First-principles data

## C adatom on fcc Al(100), one per surface cell, A = 128 Å² per surface cell
PBEsol + Boltzmann transport results
remark: the same calculation in r2SCAN missed its lab check
1 - p (0 for a specular surface): 0.366
(ρ_film − ρ_0)·t/2 for a thick film with two identical surfaces: 3.88 μΩ cm nm
diffuse electron scattering cross section per defect: 37.9 Å²
defect contribution to resistivity times film thickness, relative to the clean surface and normalized to 1 defect/nm²: 4.01 μΩ cm nm

## gas-phase dissociative ionization e⁻ + Si(OMe)(OEt) → Si(OMe) + OEt⁺ (rearranged) + 2 e⁻
r2SCAN-D4//ωB97X-D3(BJ) results
remark: not checked against measurements
0 K thermochemical limit for the reaction: 10.93 eV

## perovskite SrTiO3 with 1 Sr replaced by La and 1 Ti by Al in a supercell of 4 formula units, lowest arrangement found, (110) film at -2% biaxial strain, space group Pm
DFT (PBEsol) results
remark: not checked against measurements; for one orientation of the dopants; its symmetry isn't settled
calculated band gap: 1.92 eV

## aqueous reaction of HF2⁻ with [Ga(OH)3-OSi(OH)3]⁻ (a cluster representing a silicate of Ga) that breaks the Ga–O bond, plus 3 explicit H2O, etchant conc. 1 M, route beginning with attachment of the incoming group to the metal
ωB97M-V/SMD//B3LYP-D4 results
remark: this method missed its lab check; continuum solvation is poor at so high a charge; includes the metal's uptake of water; the metal may hold too few waters; forms with a further bridge, which can be much lower, were left out
Gibbs free energy of the reactant complex relative to the separated reactants at 25 °C: -1.1 kJ/mol
relative Gibbs energy of TS1 (Ga-F bond forming and H transfer, 25 °C, separated reactants taken as zero): 18.7 kJ/mol
relative free energy ΔG of IM1 at 25 °C (bond still intact, new ligand other than water at the metal centre, separated reactants taken as zero): -9.1 kJ/mol
Gibbs energy at 25 °C of the second transition state, where the gallium–fluorine bond forms, referenced to infinitely separated reactants: 2.1 kJ/mol
second-intermediate free energy referenced to the free reactants (bond not yet broken, entering group other than water bonded to the metal, 25 °C): -8.7 kJ/mol
ΔG(separated reactants → Ga-O cleavage TS3) at 25 °C: 33.6 kJ/mol

## yttrium-doped wurtzite Al0.67Sc0.33N (12.5% of cation sites), zero external stress, single Al26Sc16Y6N48 SQS cell, concerted ferroelectric switching via layered hexagonal geometry
r2SCAN+rVV10 results
c-axis spontaneous polarization, half the polarization change on switching: 94.3 μC cm⁻²
mean distance moved by the anions relative to the cations: 0.945 angstrom
path-averaged effective charge of an anion: -3.06 e

## the gas-phase ion-pair formation e⁻ + CH2=CMeCOOMe → CH3C(CH2)C(O)OCH2⁺ + H⁻ + e⁻, parent molecule: methyl methacrylate
CCSD(T)//ωB97X-D3(BJ) results
remark: not checked against measurements
0 K thermochemical limit for the reaction: 10.52 eV

## InGaZnO4 (P2/m), vacancy–Li defect pair (v_In–Li_Zn), cations ordered, In site, first shell of 6 O with mean distance 2.19 Å, m_tot = 3 μB at q = +1 and 2 μB at q = 0
HSE06 + one-dimensional multiphonon theory results
remark: the same atoms are lower as another defect; from an extrapolated curve; such values missed their lab check badly, and real capture can be far faster
direct non-radiative multiphonon capture cross-section for holes at 300 K, defect initially in charge state 0: 1.1e-15 cm²
direct non-radiative multiphonon capture cross-section for holes at 150 K, defect initially in charge state 0: 5.7e-16 cm²
direct non-radiative multiphonon capture cross-section for holes at 450 K, defect initially in charge state 0: 1.6e-15 cm²
direct multiphonon hole capture coefficient at 300 K for the defect in charge state 0: 9.3e-09 cm³/s
activation energy of the hole capture cross section near 300 K for charge state 0: 0.03 eV

## HfO2 on In3GaZn2O8 (both amorphous), O atom (bonded to 1 Ga at 1.86 Å, 1 Zn at 1.99 Å and 2 In at 2.20 to 2.25 Å; 1.7 Å into the amorphous In3GaZn2O8 from the interface) in a stack
HSE06 hybrid DFT results
remark: one small model of the interface
ground-state intrinsic atomic orbital (IAO) charge on the oxygen atom: -0.92 e